DFT results

* Ca6GeO8 [Fm-3m], point defect O(i)^{0}, cell size N_atoms = 30: TASK calculated maximum gap around the Fermi energy 4.683 eV, calculated E_LUMO − E_HOMO 4.683 eV
* MgCd7Se6Te2 [C2], As substituting for Se (site 2 of 3), 1 in 18: r²SCAN calculated maximum gap around the Fermi energy 1.165 eV, calculated E_LUMO − E_HOMO 0.000 eV
* Ba2SrTi3O9 [Cm], Y substituting for Ba, 1 in 4: mBJ calculated maximum gap around the Fermi energy 3.115 eV, calculated E_LUMO − E_HOMO 0.000 eV
* Ba2UMnO6 [Fm-3m]: HSE06 (remark: doubtful) calculated maximum gap around the Fermi energy 1.805 eV
* MgHgZn2Se4 [I-42m], point defect Bi(Se), 1 of 16 replaced: r²SCAN calculated maximum gap around the Fermi energy 0.488 eV, calculated E_LUMO − E_HOMO 0.000 eV
* MoSSe, point defect P(S) in a sheet, 1 of 12 replaced: LDA calculated maximum gap around the Fermi energy 1.031 eV, calculated E_LUMO − E_HOMO 0.080 eV
* Sc2Se3 [C2/c], neutral Sc vacancy (site 1 of 2), 30-atom cell: HSE06 calculated maximum gap around the Fermi energy 1.445 eV, calculated E_LUMO − E_HOMO 0.000 eV; vs measured: undoped Sc2Se3 (Fddd): band gap = 2.13 eV
* Al3As2Sb [Pm], point defect Mg(Al) (site 4 of 6), 1 of 12 replaced: HSE06 calculated maximum gap around the Fermi energy 1.338 eV, calculated E_LUMO − E_HOMO 0.000 eV